{"formula": "Al3PSe3", "sg": "Amm2", "xc": "DFT-r2SCAN", "magnetic moment [Bohr magnetons per atom]": 0.0}
{"formula": "V2RhB2", "sg": "Cmmm", "xc": "DFT-r2SCAN", "magnetic moment [Bohr magnetons per atom]": 0.0}
{"formula": "layered perovskite Ti3La2Rb2O10", "xc": "DFT-r2SCAN", "magnetic moment [Bohr magnetons per atom]": 0.0}
{"formula": "Fe2NaCl7", "sg": "P21", "xc": "DFT-PBE", "magnetic moment [Bohr magnetons per atom]": 0.0}
{"formula": "Co3V2Nb", "sg": "R3m", "xc": "DFT (LDA)", "magnetic moment [Bohr magnetons per atom]": 0.0}
{"formula": "PdCa2N2", "sg": "Cmc21", "xc": "HSEsol", "magnetic moment [Bohr magnetons per atom]": 0.0}
{"formula": "Ni4KSe3", "sg": "P4/mmm", "xc": "r2SCAN+rVV10", "magnetic moment [Bohr magnetons per atom]": 0.0}
{"formula": "Ru5Si3", "sg": "Pbam", "xc": "DFT-r2SCAN", "magnetic moment [Bohr magnetons per atom]": 0.0}